First-principles data

* NaNbN2 (space group No. 166): derived from the RPA on formation and cohesion (on PBEsol's orbitals) random-phase approximation (RPA) formation energy E_f normalized per N atom -1.64 eV
* Li2SnN2 (space group No. 164): derived from the RPA on formation and cohesion (on PBEsol's orbitals) random-phase approximation (RPA) formation energy E_f normalized per N atom -0.86 eV